Co4IrTa [F-43m], +1.5% equibiaxial strain in (001) / GGA-PBEsol / calculated VBM–CBM gap: 0.0 eV
Ag8Co [I4/mmm] / BEEF-vdW / calculated VBM–CBM gap: 0.0 eV
tialite (TiAl2O5), +2.4% (001) biaxial strain, out-of-plane dimension fixed / r2SCAN meta-GGA / calculated VBM–CBM gap: 3.4 eV
Al3Ga4As7 [R3] / B3LYP (remark: doubtful: the result may owe much to the strain of another method's geometry) / calculated VBM–CBM gap: 2.3 eV
bixbyite Ga2O3 / HSE06 hybrid DFT / calculated VBM–CBM gap: 4.3 eV [measured: Ga2O3 (C2/m): band gap 4.9 eV (bulk)]
Zn11Ca2Ba [Immm], strained +2.25% in shear between [001] and [100] / HSE06 hybrid DFT / calculated VBM–CBM gap: 0.0 eV
Tl4CuIr3La2 [P-4m2] / HSE06 hybrid DFT / calculated VBM–CBM gap: 0.0 eV
YSb2O4Cl [P4/mmm] / HSE06 hybrid DFT / calculated VBM–CBM gap: 1.7 eV
Bi2Ba2O7 [C2/m] / r2SCAN meta-GGA / calculated VBM–CBM gap: 1.5 eV
BaP2O4H4 [Ccce], +1% [001] uniaxial strain / GW (G0W0@PBEsol) / calculated VBM–CBM gap: 7.4 eV
TaMo2VSe8 [P3m1], -0.75% [11-20] uniaxial strain / HSE06 hybrid DFT / calculated VBM–CBM gap: 0.0 eV
CdHg3S4 [P-43m], in the Pb3CdS4 lattice / HSE06 hybrid DFT / calculated VBM–CBM gap: 0.3 eV
Sc2Se2Te [Immm], +1% (001) biaxial strain, out-of-plane dimension fixed / HSE06 hybrid DFT / calculated VBM–CBM gap: 1.6 eV
Au7PdNi [P-31m] / vdW-DF-cx / calculated VBM–CBM gap: 0.0 eV
Mg2Cd3S3Se2 [Imm2], +1% uniaxial strain along [001] / HSE06 hybrid DFT / calculated VBM–CBM gap: 2.3 eV
moganite (SiO2) [C2/c], -3% uniaxial strain along [100] / DD-r2SCANH / calculated VBM–CBM gap: 10.4 eV [measured: unstrained SiO2 (hexagonal, P3121): band gap 8.9 eV (direct)]
C10H6B2F4N4 [C2/m], at p = 2 GPa / HISS / calculated VBM–CBM gap: 5.2 eV
Sc2BiSbSe6 [Cm] / DFT-LDA (remark: doubtful: the k-points may have missed a band edge, or a crossing of bands) / calculated VBM–CBM gap: 1.0 eV
PtIr3Rh4Mn4Si4 [P-43m] / HSE06 hybrid DFT / calculated VBM–CBM gap: 0.0 eV
Ti4HfN5 [Immm], -0.5% [010] uniaxial strain / r2SCAN meta-GGA / calculated VBM–CBM gap: 0.0 eV
BiTi2As [R-3m] / SCAN+rVV10 / calculated VBM–CBM gap: 0.0 eV
Ga2InTeSe2 [P3m1], at p = 2 GPa / rev-vdW-DF2 (remark: doubtful: the gap is so narrow that the bands may be crossed or inverted) / calculated VBM–CBM gap: 0.1 eV
Sn3ZnPt4Ce2 [P-4m2] / GGA-PBEsol / calculated VBM–CBM gap: 0.0 eV
KReF6 [Fm-3m] / DFT-LDA / calculated VBM–CBM gap: 0.0 eV